{"formula": "single Au atom on freestanding 1T-TiS₂ monolayer with two S vacancies at nearest sites on opposite faces", "xc": "r2SCAN+rVV10", "remark": "this method missed its lab check; the empty opening is metastable", "depth of the deepest binding site below the free-atom energy (positive if bound) [eV]": 3.67, "saddle-point energy for permeation relative to the free atom [eV]": -2.25, "most favourable site energy per Au atom relative to bulk Au [eV]": 0.15, "formation energy of the pass-through transition state, referenced to bulk Au [eV]": 1.56, "energy of the lowest-energy site referenced to the adatom on the pristine sheet [eV]": -1.82, "energy relative to an adatom on the pristine sheet at the transition state for passing through [eV]": -0.40}
{"formula": "single Y atom on S-deficient freestanding monolayer 1H-TaS₂, one S atom removed from the top surface", "xc": "rev-vdW-DF2", "remark": "the same calculation in r2SCAN+rVV10 missed its lab check", "depth of the deepest binding site below the free-atom energy (positive if bound) [eV]": 5.94, "saddle-point energy for permeation relative to the free atom [eV]": -2.56, "most favourable site energy per Y atom relative to bulk Y [eV]": -1.71, "formation energy of the pass-through transition state, referenced to bulk Y [eV]": 1.68, "energy of the lowest-energy site referenced to the adatom on the pristine sheet [eV]": 0.72, "energy relative to an adatom on the pristine sheet at the transition state for passing through [eV]": 4.11}